Calculated properties

Si, substitutional Au atom (AuSi), charge 0, spin 1/2, about C1 symmetry, nucleus: Au with 4 Si at 2.38 to 2.44 Å, part of the defect, 2.44 Å from the atom with the most spin by r²SCAN on HSE06 geometries (remark: transition-metal guests' couplings missed their lab check; not the lowest state that a search found; the ground state is unsure; the orbital term is left out, and may be large) -> ¹⁹⁷Au Fermi contact term a<sub>iso</sub> -44.5 MHz, ¹⁹⁷Au hyperfine anisotropy parameter (A<sub>∥</sub> − a<sub>iso</sub>)/2 -17.7 MHz